Simulation summary

[HSE06] monoclinic Al5NAsP2Sb [Cm, No. 8]: mixing energy relative to Al5NAs3Sb and Al5NP3Sb in the Cm structure = 5.423 meV per atom